First-principles data

At the ωB97M-V/C-PCM//B3LYP-D4 level, solution-phase oxidation of the Ge-Ge linkage of Ge(GeH3)2(OH)-GeH3 (a molecular cluster representing germanium) by H2O2 together with HCl in water (extra explicit H2O: 3, etchant: 1 M and preassociated, oxidation: single-step) (remark: this method missed its lab check; ωB97M-V's barriers for Ge and SiGe are far above those from measured etch rates) shows a ΔG‡ at 25 °C (maximum rise in G from the reactants or any prior minimum) of 127.5 kJ/mol and a log10 of the per-bond transition state theory rate in s⁻¹ at 25 °C with 1 M preformed etchant complex of -9.5.
According to harmonic transition-state theory on rev-vdW-DF2, the reaction AlH(CH3)2* → Al(CH3)2* + H* on Al-terminated γ-TiAl(110) precovered with 17.5 Al per nm² (supercell area of 1.37 nm²) (remark: this method missed its lab check on clean surfaces' barriers) has a log10 of the reaction probability per incident gas molecule at 300 °C of 0.0.